1. Pt₃In intermetallic in P6₃/mmc, No. 194, (0001) face, 9.2 Å film: WC calculated band gap 0.00 eV [measured: bulk Pt3In (Cu3Au type, Pm-3m): band gap 0 eV (a metal, no gap)]
2. AuAg2Sn2 in I4mm: HSE06 calculated band gap 0.00 eV
3. calcium lanthanum oxide (CaLa₂O₂) in I4/mmm, No. 139, (1 0 1) face, 12.0 Å film: HSE06 calculated band gap 0.00 eV
4. Sc3PdNi2 in P4/mmm, (110) surface, 8.9 Å film: HSE06 calculated band gap 0.00 eV
5. lanthanum platinum phosphide (La₃Pt₃P₂) in Cmcm, No. 63, (0 0 1) face, 7.7 Å film: GAM calculated band gap 0.00 eV
6. K₃F₂Br(1 0 0) surface in Immm, No. 71, 12.8 Å film: HSE06 calculated band gap 4.76 eV
7. TiNb intermetallic in I4/mmm, No. 139, (1 1 0) face, 14.7 Å film: HISS calculated band gap 0.00 eV
8. Y₂ScCu₃ intermetallic in P4/mmm, No. 123, (1 1 0) face, 9.5 Å film: HISS calculated band gap 0.00 eV
9. RuPt intermetallic in P4/nmm, No. 129, (1 1 0) face, 7.6 Å film: HSEsol calculated band gap 0.00 eV
10. Mg₂Rh₃In intermetallic in Cmmm, No. 65, (1 0 0) face, 11.0 Å film: HSE06 calculated band gap 0.00 eV
11. HfTiCu intermetallic in P4/nmm, No. 129, (0 0 1) face, 10.6 Å film: r2SCAN calculated band gap 0.00 eV
12. CrTi₂CN₂(0 1 0) surface in Immm, No. 71, 8.3 Å film: HISS calculated band gap 0.00 eV
13. zirconium nitride (Zr₃N) in R3̄c, No. 167: HSE06 calculated band gap 0.00 eV
14. In3Al2AsSb4 in C2, (100) surface, 19.8 Å film: HISS calculated band gap 1.42 eV
15. gallium aluminum nitride (GaAl₄N₅) in I4̄, No. 82, (1 0 0) face, 10.4 Å film: HSEsol calculated band gap 1.86 eV
16. zirconium niobium nitride (Zr₃NbN₄) in R3̄m, No. 166, (112̄0) face, 6.4 Å film: HSE06 calculated band gap 0.00 eV
17. cesium potassium nickel oxide (CsK₃NiO₄) in Cm, No. 8: r2SCAN calculated band gap 0.24 eV
18. platinum palladium telluride (Pt₅PdTe₁₂) in C2/m, No. 12: HSE06+D3(BJ) calculated band gap 0.00 eV
19. CrIr₃ intermetallic in Pm3̄m, No. 221, (1 1 1) face, 6.5 Å film: mBEEF calculated band gap 0.00 eV
20. zirconium aluminum gallium phosphide (Zr₆AlGaP) in P6̄, No. 174: HISS calculated band gap 0.00 eV
21. Nb₈Ni intermetallic in I4/mmm, No. 139, (1 1 0) face, 13.5 Å film: HSE06 calculated band gap 0.00 eV
22. LuAg2O4 in I41/a: TM calculated band gap 0.00 eV
23. barium silver antimonide (BaAg₄Sb₂) in P4₂/mnm, No. 136, (0 0 1) face, 11.2 Å film: HSEsol calculated band gap 0.00 eV
24. barium ruthenium oxide (BaRu₂O₆) in Pbam, No. 55, (1 0 0) face, 9.0 Å film: r2SCAN+D3(BJ)-ATM calculated band gap 0.00 eV